DFT results

## MgAc2O4 [I4/mmm, no. 139]
MACE-MPA-0 (machine-learned potential) results
remark: without LO-TO splitting
highest-frequency Γ mode without LO–TO splitting: 621 1/cm

## AgCd2GaSe4 [I-42m, no. 121]
PBEsol results
remark: without LO-TO splitting
highest-frequency Γ mode without LO–TO splitting: 234 1/cm

## Sr2PdZn [R3m, no. 160]
PBEsol results
remark: without LO-TO splitting
highest-frequency Γ mode without LO–TO splitting: 190 1/cm

## SrMgGa4 [P6/mmm, no. 191]
SevenNet-0 (machine-learned potential) results
remark: without LO-TO splitting
highest-frequency Γ mode without LO–TO splitting: 134 1/cm